Computed values

| compound | system | method | remark | overall activation barrier including product desorption (maximum energy increase from any state to a subsequent one) [eV] |
|---|---|---|---|---|
| amorphous SiO2 with 4.1 OH per nm² | etch step (*O)3Si(OH) + HF(g) + MeOH(g) → (*O)3SiF + CH3OH(g) + H2O(g) (HF replacing OH, with MeOH as the proton's relay), at a site where one Si atom starts bonded to O at 1.59, O at 1.61, O at 1.64, O at 1.65 Å, 1.45 nm² cell | RPBE//r2SCAN+rVV10 | r2SCAN+rVV10 missed its lab check on barriers; a better way to the gas may need less; one patch of a glass that a learned potential made; one site of one small amorphous model; the surface is metastable, as it has a lower form | 1.35 |